Calculated properties

Compound & Space group & System & Functional & Cell volume per atom [Å³ per atom] \\
\hline
AgCo$_4$Cu & P4/mmm & - & mBEEF & 12.2 \\
Mg4Zn3O7 & R3m & -4.5% biaxial strain in the (11-20) plane & r²SCAN & 8.9 \\
Hf$_3$PtS$_8$ & P$\bar{3}$m1 & - & rev-vdW-DF2 & 21.1 \\
AsNbTi & P4/nmm & - & HSE06 & 16.2 \\